Computed values

SiO₂(101) surface in the α-cristobalite phase with a silanol number of 4.9 OH/nm² (single silanols), etch step (*O)3SiF + HF(g) → (*O)2SiF2 + *OH (HF breaking the Si-O back bond; biaxially strained by +4%), in-plane cell area of 1.76 nm² by r2SCAN+rVV10 (remark: this method missed its lab check on barriers; a higher saddle may lie on the way) => ΔE‡ relative to the adsorbed reactants 1.58 eV, E(TS) − E(separated reactants) 0.79 eV, energy barrier for the reverse reaction 1.20 eV
As vacancy with added NH near the interface of Al2O3 on cation-terminated In0.5Ga0.5As(001), 2.0 Å below interface 1 on the In₀.₅Ga₀.₅As side, top Al₂O₃/cation-terminated In₀.₅Ga₀.₅As(001) interface by HSE06 (remark: one site in one model) => net spin magnetic moment in charge state +1 0.00 μB
bare hexagonal La₂O₃(0001), ordered monolayer of the phosphonic acid C12H27O3P (R-PO(OH)2 → RPO3H* + H*, R = dodecyl, H* on a surface anion), 2-molecule cell, 2.99 molecules/nm² by BEEF-vdW on rev-vdW-DF2 geometries (remark: not checked against measurements; protons moved, so the layer isn't quite the equation's product; includes a rearrangement of the surface) => reaction energy per molecule relative to the uncoated surface and gas-phase molecules (negative = favorable) -3.83 eV
added Sc atom in a-Si₂N₂O, mean over the most stable site of each cell by r2SCAN (remark: not checked against measurements; a learned potential made the glass; the guest binds to a flaw of the glass in some cells) => ε(3+/1+) − Ev 0.52 eV
polar orthorhombic HfO₂ (space group Pca2₁), substitutional Zr impurity at the Hf site paired with a substitutional Y impurity at the Hf site, charge +1, spin 1, about C1 symmetry, nucleus: Hf with 7 O at 2.02 to 2.18 Å, 2.18 Å from the atom with the most spin by DD-PBE0 on HSE06 geometries (remark: the electron may be partly the host's own; the isotropic part lacks core polarization) => ¹⁷⁷Hf isotropic hyperfine parameter a_iso -14.0 MHz, ¹⁷⁷Hf anisotropic hyperfine parameter b (A∥ = a + 2b) -0.35 MHz
gas-phase abstraction WH2Cp2 + CF3 → WHCp2 + CHF3 by r2SCAN-D4//ωB97X-D3(BJ) (remark: the same calculation in ωB97M-V missed its lab check on activation energies; strong spin-orbit coupling is left out) => ΔH‡(298 K) relative to separated reactants on the doublet surface -16.1 kJ/mol
Mn substituting for Si at the Σ3 (112)[1-10] symmetric tilt grain boundary in fluorite CoSi2, 2.89 solute atoms per nm² by PBEsol => moment on the Mn solute atom 2.57 μB
Ti-doped Ge (Fd-3m, 3.12 at.% substitutional Ti, 1.4×10²¹ cm⁻³), ordered doping, neutral -43m-symmetry centers, lattice parameters constrained to those of the undoped r2SCAN crystal by r2SCAN (remark: not checked against measurements) => mean nearest-neighbour distance of titanium 2.517 Å, off-centre displacement of titanium 0.00 Å, average first-nearest-neighbor (1NN) distance at the host site prior to substitution 2.458 Å
amorphous GaZnO_x (Ga/Zn = 1/1), O atom (bonded to 1 Ga and 2 Zn; 3.90 Å from the defect) at interstitial H (charge +1; as a hydroxyl; nearest metals Ga at 2.4 Å, Ga at 2.4 Å, Zn at 2.5 Å, Zn at 2.6 Å and Zn at 2.9 Å) by LAK on r2SCAN geometries (remark: such values missed their lab check; a learned potential made the glass; the sign means little, as η is near 1) => ¹⁷O quadrupolar coupling constant C_Q 4.09 MHz
P-substituted ZnSe (F-43m, 3.12% P occupancy on the Se site, 6.9×10²⁰ cm⁻³), neutral dopants arranged periodically, fixed undoped r2SCAN cell, without spin-orbit interaction by r2SCAN (remark: not checked against measurements) => number of delocalised holes introduced per dopant 1
cubic ordered Ga₀.₈₇₅Al₀.₁₂₅As (space group F4̄3m), substitutional Ti impurity at the Ga site, ordered alloy, 24g site, 4 As neighbours at a mean 2.46 Å by HSE06 (remark: spin-orbit coupling matters here, and is left out; less sure for a partly filled d or f shell; this method missed its lab check) => ε(1+/0) − Ev 0.32 eV, Ec − ε(1+/0) 1.16 eV, ε(0/1-) − Ev 1.27 eV, Ec − ε(0/1-) 0.21 eV
a-In–Ga–Zn–O with cation ratio In:Ga:Zn = 5:1:3, nearest metal to an H on metal at interstitial H (charge -1) by HSE06 ΔSCF on r2SCAN geometries (remark: not checked against measurements; a learned potential made the glass; without the cell's charged background, about 0.2 eV higher per unit of positive charge; some sites include a lasting rearrangement of the glass; most sites probably have a lower form) => Zn 2p binding energy minus its mean value in the defect-free film (minimum over 11 Zn sites) -0.34 eV, Zn 2p core-level shift (CLS) from the mean Zn 2p BE of the defect-free film, maximum across the 11 sites that are Zn 0.17 eV, mean Zn 2p binding-energy shift of the 4 sites coordinated by 3 O and 1 H, referenced to the mean for Zn in the defect-free film -0.04 eV, mean Zn 2p binding-energy shift of the 7 sites coordinated by 4 O and 1 H, referenced to the mean for Zn in the defect-free film -0.08 eV
extra O atom at an interstitial site near the amorphous HfO₂/amorphous InGa₃Zn₂O₈ interface, 6.3 Å into the amorphous InGa3Zn2O8 from interface 1, bonded to 1 Ga + 1 O at charge +1, bonded to 1 Ga + 1 In + 2 Zn at charge -2 by HISS (remark: one site in one model; shallow levels aren't counted) => stable defect charge at EF − EV = 0, with EV that of a-InGa₃Zn₂O₈ 1 e, q(EF = E_CBM), a-InGa₃Zn₂O₈ -2 e
gaseous Mo(MeCp), name: (methylcyclopentadienyl)molybdenum by binary-encounter-Bethe (BEB) theory on G0W0 levels//ωB97X-D3(BJ) (remark: not checked against measurements) => ⟨σ_ion v⟩ for Maxwellian electrons at kT_e = 2 eV 2.7e-15 m³/s, ⟨σ_ion v⟩ for Maxwellian electrons at kT_e = 3 eV 1.2e-14 m³/s, ⟨σ_ion v⟩ for Maxwellian electrons at kT_e = 5 eV 5.3e-14 m³/s, ⟨σ_ion v⟩ for Maxwellian electrons at kT_e = 10 eV 2e-13 m³/s
hexagonal TaSi₂ (space group P6₂22), substitutional Sc impurity at the Ta site by r2SCAN => Sc Bader charge 1.37 e, Sc site moment, m(Sc) 0 μB, relaxation volume 4.1 Å³, d_min(Sc-Si) 2.62 Å, d_min(Sc-Ta) 3.24 Å
O-vacancy–H complex near the interface of non-crystalline Al₂O₃ on SnO(001), 1.1 Å from interface 1 on the amorphous Al₂O₃ side by HSE06+D3(BJ) (remark: one site in one model; a nearby site is lower; a lower state of another sort isn't counted; not checked against measurements) => passivation reaction energy Er (products minus reactants) using H₂ molecules as the reference, with the Fermi level halfway between the SnO band edges -0.93 eV
diamond (C), C self-interstitial paired with a S substitutional, charge +1, spin 1/2, about C1 symmetry, nucleus: S with 5 C at 1.65 to 1.78 Å, part of the defect, 2.79 Å from the atom with the most spin by PBEsol on HSE06 geometries (remark: the isotropic part lacks core polarization) => ³³S Fermi contact hyperfine coupling -0.44 MHz, dipolar part T of the ³³S hyperfine tensor (A∥ = A_iso + 2T) 1.05 MHz
amorphous In-Ga-Zn oxide (In:Ga:Zn = 4:1:1), O atom (bonded to 2 In and 1 Ga; 3.93 Å from the defect) at an O vacancy (charge 0; the missing O was bonded to 2 In and 1 Ga; nearest metals In at 1.3 Å, In at 1.9 Å, Ga at 2.6 Å, Zn at 3.1 Å and In at 3.9 Å) by HSE06 on r2SCAN geometries (remark: such values missed their lab check; a learned potential made the glass; the sign means little, as η is near 1) => ¹⁷O quadrupolar coupling constant C_Q 3.31 MHz
hexagonal GaN (space group P6₃mc), interstitial N atom at an edge-type threading dislocation (a-type), Burgers vector 1/3⟨11-20⟩, line along [0001], glide plane (1-100), core structure: 8 ring, one defect per 10.4 Å of line by r2SCAN => distance of the lowest-energy site from the dislocation core centre, charge state 0 1.4 Å, excess Voronoi volume, in the undecorated dislocation core, of the lowest-energy site for defect charge 0 7.9 %
Mo(C6H6)2 adsorbed on Mo(321) precovered with 10.8 NH per nm², 1.67 nm² cell by r2SCAN+rVV10//rev-vdW-DF2 (remark: the same calculation in rev-vdW-DF2 missed its lab check on clean surfaces; an adsorbed state may be short-lived; it may split as it lands; an adsorbate's ring lies on the surface, and has nearly left its metal; it binds differently on the clean surface) => adsorption energy relative to that on the clean surface (positive = destabilized) 5.13 eV
GaAs, interstitial Cl atom, most stable configuration on the diffusion path by r2SCAN (remark: this method missed its lab check) => relaxation volume in charge state -1 with the Fermi level at the valence band maximum 26.4 Å³, relaxation volume at charge -1, Fermi level at the bottom of the conduction band 8.6 Å³
Si–H bond scission by HF(aq) in the SiH(SiH₃)F–H cluster model of Si, extra explicit waters: 3, etchant: 1 M, mechanism: associative by r2SCAN-D4/SMD//B3LYP-D4 (remark: this method missed its lab check) => Gibbs energy change ΔG for forming the prereaction complex from the separated reactants at 25 °C 26.8 kJ/mol, free energy ΔG of the reaction intermediate referenced to infinitely separated reactants (adduct, 25 °C) 26.8 kJ/mol, Gibbs free energy ΔG at 25 °C of the second transition state, in which the Si–H bond breaks and hydrogen is transferred, referenced to infinitely separated reactants 39.8 kJ/mol, Gibbs energy ΔG of the post-reactive complex relative to the reactants at infinite separation (25 °C) -64.2 kJ/mol
sulfur-doped Si₃Ge (P-4m2) containing 7.5×10²⁰ cm⁻³ of substitutional S_Si (2.08% of that sublattice), ordered alloy host, neutral dopants in a periodic supercell, site with 2 Si and 2 Ge neighbors, lattice fixed at undoped r2SCAN values, C2v site, without spin-orbit coupling by HSE06 on r2SCAN geometries (remark: not checked against measurements) => computed band gap of the pristine host 0.908 eV
β-Si₃N₄(0001) with surface densities of 6.0 nm⁻² for NH₂ and 6.0 nm⁻² for NH, band of the rock of CH2 bonded to C and N (mixed with the rock of CH3 bonded to C; one mode per cell) at the reacting site after the step N-H* + Hf(NEtMe)4 → N-Hf(NEtMe)3* + HNEtMe, simulation cell of 1.5 nm² by r2SCAN+rVV10 (remark: not checked against measurements; the product may have lower forms) => out-of-plane IR intensity per cell 0.1 km/mol
short-circuited TiN(111)/Pca2_1-ZrO₂(001)/TiN(111) heterostructure with each electrode terminated by its Ti plane, 8 cation planes thick, rock-salt TiN strained to fit the film, abrupt single-domain model, polarization counted from cubic fluorite, with 1/2 O removed and 1/2 N added for each outermost cation at its top interface, polarized toward the top interface by LDA on r2SCAN+rVV10 geometries (remark: the same calculation in HSE06 missed its lab check; a band edge is near the Fermi level in r2SCAN+rVV10, so carriers may spill into the film; electrons in the film probably pin an interface's barrier) => electron Schottky barrier height with polarization pointing away from the interface 0.70 eV, EC − EF at the interface that the polarisation points towards 0.20 eV, EF − EV at the interface that the polarisation points away from 3.13 eV, Schottky barrier for holes ΦBp (P toward the contact) 3.63 eV
gaseous GeF4(NH3), name: amminetetrafluorogermanium by binary-encounter-Bethe (BEB) theory on G0W0 levels//ωB97X-D3(BJ) (remark: not checked against measurements) => total electron ionization cross section at 15 eV 0.0965 Å², total electron ionization cross section at 20 eV 1.57 Å², total electron ionization cross section at 30 eV 4.79 Å², total electron ionization cross section at 50 eV 8.25 Å², total electron ionization cross section at 70 eV 9.64 Å², total electron ionization cross section at 100 eV 10.2 Å²
amorphous In-Ga-Zn oxide (In:Ga:Zn = 2:1:3), O atom (neighbours Zn at 2.00 Å (which has 4 O), Zn at 2.02 Å (4 O), Zn at 2.07 Å (4 O), In at 2.12 Å (4 O); 2.32 Å from the defect) at an O vacancy (charge +2; the missing O was bonded to 2 In and 1 Zn; nearest metals Zn at 2.1 Å, In at 2.4 Å, In at 2.8 Å, Zn at 3.1 Å and Zn at 3.1 Å), 1 eV broadening, energy scale calibrated to ZnO's measured peak by LAK with a full core hole on r2SCAN geometries (remark: not checked against measurements; a learned potential made the glass; includes a lasting rearrangement of the glass) => oxygen K-edge photoabsorption cross section at peak 1 of 3 1.10 Mb, oxygen K-edge photoabsorption cross section at peak 2 of 3 0.92 Mb, oxygen K-edge X-ray absorption cross section at peak 3 of 3 0.33 Mb
HCHO* → CH₂* + O* on Ru(0001) precovered with 5.9 Cl/nm², A = 1.02 nm² by rev-vdW-DF2 (remark: this method missed its lab check on clean surfaces' barriers) => activation barrier relative to the adsorbed reactant 0.97 eV, Ea of the reverse step, with the products adsorbed apart as the reference 1.87 eV, transition-state destabilisation relative to the clean surface, both energies referenced to the gas (positive = less stable) 0.67 eV
free-standing ZrO₂ slab (parent phase: non-polar orthorhombic Pbcn, orientation: (111), cation layers: 5), indexing cell 5.0 Å × 5.6 Å × 5.2 Å, HF uptake of 1 per 48 Å² per side by r2SCAN+rVV10 (remark: not checked against measurements; the Pbcn crystal isn't quite a minimum; it may have no barrier to the lower form; sensitive to the arrangement of H; only metastable) => mean bond length of F bound to 1 cation (at the face with the higher vacuum level) 1.98 Å, mean Bader charge of F bound to 1 cation (at the face with the higher vacuum level) -0.74 e, mean bond length of oxygen with 2 cation neighbours on the face of higher vacuum level E_vac 2.02 Å, mean net atomic charge from Bader analysis for oxygen bonded to 2 cations at the surface with the higher vacuum energy level -1.27 e, mean bond length of oxygen with 3 cation neighbours on the face of higher vacuum level E_vac 2.15 Å, mean net atomic charge from Bader analysis for oxygen bonded to 3 cations at the surface with the higher vacuum energy level -1.32 e
the transition state of the gas-phase protolysis Ru(C2H5)Cp(CO)2 + HBr → Ru(C2H5)Br(CO)2 + CpH, singlet path by ωB97X-D3(BJ) => interatomic distance R(H-C) of the incipient bond 1.22 Å, forming-bond H-C Mayer BO 0.61
a Ge dangling bond (backed by three Ge) with As in place of the Ge near the interface of GeO2 on Ge(001), 1.4 Å into the Ge from interface 2 by HSE06 (remark: one site in one model; shallow levels aren't counted) => most stable charge state over the full Ge bandgap 0.00 e
the transition state of the gas-phase protolysis Pt(CH3)(NH2)(CO)2 + NH3 → Pt(NH2)2(CO)2 + CH4, singlet path by ωB97X-D3(BJ) => imag. freq. (abs. value) 1459 cm^-1, Σq_Hirshfeld (atoms of reactant 1) -0.04 e